Calculated properties

crystal & symmetry & system & method & remark & result \\
\hline
monoclinic HoFe₈Pb₃ & C2/c, #15 & - & DFT (PBE) & 4f levels left out & theoretical k-mesh bandgap (can be wider than the actual bandgap, values under 0.1 eV given as 0) 0.00 eV \\
rhombohedral NaVS₃ & R3c, #161 & - & DFT (PBEsol) & - & calculated density 2.984 g/cm^3; nearest-neighbor distance averaged over all atoms 2.273 Å; cell parameter a 6.469 Å; lattice parameter c 15.67 Å; average of the 6 shortest interatomic distances from the V site 2.363 Å \\
zinc-blende MgSe & - & - & DFT (PBEsol) & - & average volume per atom 26.2 Å³ per atom \\
K2Na2OI2 & I4/mmm & +1.2% biaxial strain in the (001) plane & DFT (PBEsol) & - & theoretical smallest direct gap 1.433 eV \\
tetragonal PbCdH₄ & P4/mmm, #123 & at 2 gigapascals & WC & - & electronic DOS in a window of about ±0.2 eV centered on the Fermi energy 0.124 states/eV per atom \\
tetragonal HfZrO₄ & I4₁/a, #88 & (001) in-plane biaxial strain of +3% & rVV10 & - & me* 0.84 m_0 \\
trigonal TaWS₃Se & P3m1, #156 & (0001) in-plane biaxial strain of +2% & PBE+D3(BJ) & - & electronic DOS in a window of about ±0.2 eV centered on the Fermi energy 0.421 states/eV per atom; strain energy 11.34 meV/atom; mean in-plane stress (negative in compression) 4.873 GPa \\
tetragonal InGa₂ScN₄ & P4̄2m, #111 & - & B3LYP & - & theoretical bandgap 3.41 eV \\